{"formula": "vacancy-compensated Ba-doped ZrO2 in the antipolar Pbca structure, 3.12% Ba on cation sites, 1.56% V_O on O sites", "case": "stress-free, one quasi-random Zr31BaO63 cell", "xc": "r²SCAN+rVV10", "remark": "not checked against measurements", "ΔE vs. Pca2_1 [meV per formula unit]": -14.2}
{"formula": "added hydrogen atom in amorphous Ti37Al27C36", "case": "in one cell, at the highest saddle of the easiest endless path, with nearby atoms Al 1.69, Ti 1.86, Al 2.01 Å away, without zero-point energy", "xc": "DFT (r2SCAN)", "remark": "not checked against measurements; for H in metallic glasses such barriers are mostly above the measured ones; a learned potential made the glass", "Ea for permeation from H2(g) per atom [eV]": 0.41, "activation energy for diffusion Qd [eV]": 1.03}